Computed values

Task: estimate the r²SCAN+rVV10 result for clean anatase TiO₂(001) with adsorbed TiCl₄ (coverage 0.78 per nm², intact) (remark: partly dissociated, with a bond stretched by over 18%; the real surface's reconstruction is left out; at best metastable, as a reacted form is lower in r2SCAN+rVV10; a bond of the surface opens).
Answer: min. d(Cl–Ti), adsorbate Cl to surface Ti 2.29 Å, min. d(Ti–O), adsorbate Ti to surface O 1.82 Å and largest Δd(Ti-Cl) on adsorption 0.501 Å